Calculated properties

Compound  Space group  Functional  Result  experiment
Cs2MgTe2O6  #166  r2SCAN  density 5.09 g/cm³; energy above competing phases 37 meV/atom; cohesive energy 3.95 eV/atom  -
Cl2·H2O  #4  r2SCAN+D4  density 1.79 g/cm³; energy above competing phases 26 meV/atom  -
Ti6MnTeO16  #69  r2SCAN+U  density 4.68 g/cm³; energy above competing phases 22 meV/atom  -
MnK2AsF  #129  r2SCAN  density 3.21 g/cm³; energy above competing phases 49 meV/atom; cohesive energy 3.27 eV/atom  -
sodium fluoride (NaF)  #194  PBE  density 2.22 g/cm³; cohesive energy 3.80 eV/atom  NaF (Fm-3m): cohesive energy = 181.9 kcal/mol; NaF (villiaumite, cubic, Fm-3m): density = 2.79 g/cm³
BiCaLi  #62  PBE  density 5.37 g/cm³; cohesive energy 2.84 eV/atom  -
BaCaI3  Cmc21  r2SCAN+rVV10  density 4.56 g/cm³; energy above competing phases 87 meV/atom; cohesive energy 3.49 eV/atom  -
Mn3LiC  #221  r2SCAN  density 4.69 g/cm³; cohesive energy 3.79 eV/atom; states at Fermi level 0.482 per eV per atom  -